Computed values

We ran PBEsol+DMFT at 600 K with a U on the anions, paramagnetic, at long wavelengths on Mn2V3O8 (Pca21) (double counting: following, bands: pbesol, kelvin: 600, wavelength: 633) and found that its long-wave refractive index by DMFT is 2.43. We ran PBEsol+DMFT at 600 K with no U on the anions, paramagnetic, at long wavelengths on FeV2O6 (C2/c) and found that its long-wave refractive index by DMFT is 2.416. We ran PBEsol+DMFT at 600 K with no U on the anions, paramagnetic, at long wavelengths on Sr3Fe3NbSi2O14 (P321) and found that its long-wave refractive index by DMFT is 1.903. When 4H-Ba0.5Sr0.5MnO3 (double counting: following, bands: pbesol, kelvin: 600, wavelength: 633) is calculated with PBEsol+DMFT at 600 K with no U on the anions, paramagnetic, at long wavelengths, the long-wave refractive index by DMFT is 2.62. When Ga2V3O8 (C2/c) is calculated with r²SCAN+DMFT at 600 K with no U on the anions, paramagnetic, at long wavelengths, the long-wave refractive index by DMFT is 2.58. We ran PBEsol+DMFT at 600 K with no U on the anions, paramagnetic, at long wavelengths on grattarolaite (Fe3O3(PO4)) (R3m) and found that its long-wave refractive index by DMFT is 1.774. When Fe3CrV4O16 (C2) is calculated with PBEsol+DMFT at 600 K with no U on the anions, paramagnetic, at long wavelengths, the long-wave refractive index by DMFT is 2.376. When FeSbO4 (Cmmm) is calculated with PBEsol+DMFT at 600 K with no U on the anions, paramagnetic, at long wavelengths, the long-wave refractive index by DMFT is 2.131. When CdCl2-type NiO2 (double counting: following, bands: r2scan, kelvin: 600, wavelength: 633) is calculated with r²SCAN+DMFT at 600 K with no U on the anions, paramagnetic, at long wavelengths, the long-wave refractive index by DMFT is 3.49. We ran r²SCAN+DMFT at 600 K with no U on the anions, paramagnetic, at long wavelengths on HfVO4 (C2/m) and found that its long-wave refractive index by DMFT is 2.241. When NiGeTeO6 (P-31c) is calculated with r²SCAN+DMFT at 600 K with no U on the anions, paramagnetic, at long wavelengths, the long-wave refractive index by DMFT is 2.03. When CoTi2O5 (Cmcm) is calculated with r²SCAN+DMFT at 600 K with no U on the anions, paramagnetic, at long wavelengths, the long-wave refractive index by DMFT is 2.27. We ran r²SCAN+DMFT at 600 K with no U on the anions, paramagnetic, at long wavelengths on SrV3O7 (Pmmn) and found that its long-wave refractive index by DMFT is 2.11. We ran PBEsol+DMFT at 600 K with no U on the anions, paramagnetic, at long wavelengths on schafarzikite (FeSb2O4) and found that its long-wave refractive index by DMFT is 2.284. We ran r²SCAN+DMFT at 600 K with no U on the anions, paramagnetic, at long wavelengths on beta-Mn2V2O7 and found that its long-wave refractive index by DMFT is 2.37. We ran PBEsol+DMFT at 600 K with U = 10 eV and no U on the anions, paramagnetic, at long wavelengths on distorted infinite-layer CaFeO2 (u: 10.0, double counting: following, bands: pbesol, kelvin: 600, wavelength: 633) and found that its long-wave refractive index by DMFT is 2.082. When Sc3CrO6 (R-3) is calculated with r²SCAN+DMFT at 600 K with no U on the anions, paramagnetic, at long wavelengths, the long-wave refractive index by DMFT is 2.11. When CaFeTeO6 (C2) (double counting: following, bands: pbesol, kelvin: 600, wavelength: 633) is calculated with PBEsol+DMFT at 600 K with no U on the anions, paramagnetic, at long wavelengths, the long-wave refractive index by DMFT is 2.261. We ran PBEsol+DMFT at 600 K with U = 5.5 eV and no U on the anions, paramagnetic, at long wavelengths on Fe7O4(PO4)4 (P-1) (u: 5.5, double counting: following, bands: pbesol, kelvin: 600, wavelength: 633) (remark: with a gap that is probably too wide) and found that its long-wave refractive index by DMFT is 1.83. When NiTi2O5 (Cmcm) is calculated with r²SCAN+DMFT at 600 K with no U on the anions, paramagnetic, at long wavelengths, the long-wave refractive index by DMFT is 2.275. We ran PBEsol+DMFT at 600 K with no U on the anions, paramagnetic, at long wavelengths on BaCo2(AsO4)2 (R-3) and found that its long-wave refractive index by DMFT is 1.945. When murdochite-type Ni6MnO8 (Fm-3m) (u: 5.0, double counting: following, bands: r2scan, kelvin: 600, wavelength: 633) is calculated with r²SCAN+DMFT at 600 K with U = 5 eV and no U on the anions, paramagnetic, at long wavelengths, the long-wave refractive index by DMFT is 2.38. We ran r²SCAN+DMFT at 600 K with no U on the anions, paramagnetic, at long wavelengths on CaMnO3 (Pnma) (double counting: following, kelvin: 600, wavelength: 248) and found that its long-wave refractive index by DMFT is 2.71. When Ba3Mn2O8 (R-3m) is calculated with PBEsol+DMFT at 600 K with no U on the anions, paramagnetic, at long wavelengths, the long-wave refractive index by DMFT is 2.34. When Mg2CoNb2O8 (C2/c) is calculated with PBEsol+DMFT at 600 K with no U on the anions, paramagnetic, at long wavelengths, the long-wave refractive index by DMFT is 2.251. When Ba2Fe2As4O11 (I4/mcm) is calculated with PBEsol+DMFT at 600 K with no U on the anions, paramagnetic, at long wavelengths, the long-wave refractive index by DMFT is 1.99. We ran r²SCAN+DMFT at 600 K with no U on the anions, paramagnetic, at long wavelengths on BaMnTeO6 (P312) (double counting: following, kelvin: 600, wavelength: 200) and found that its long-wave refractive index by DMFT is 2.07. We ran r²SCAN+DMFT at 1200 K with U = 8 eV, J = 1.2 eV and no U on the anions, paramagnetic, at long wavelengths on LiRuF6 (R-3) (u: 8.0, j: 1.2, double counting: following, bands: r2scan, kelvin: 1200, wavelength: 633) and found that its long-wave refractive index by DMFT is 1.70. When NiRuF6 (R-3) (double counting: following, bands: r2scan, kelvin: 1000, wavelength: 633) is calculated with r²SCAN+DMFT at 1000 K with no U on the anions, paramagnetic, at long wavelengths, the long-wave refractive index by DMFT is 1.78. We ran PBEsol+DMFT at 600 K with no U on the anions, paramagnetic, at long wavelengths on hexagonal FeInO3 (P63/mmc) and found that its long-wave refractive index by DMFT is 2.09. When ZrVO4 (P2/c) is calculated with r²SCAN+DMFT at 600 K with no U on the anions, paramagnetic, at long wavelengths, the long-wave refractive index by DMFT is 2.67.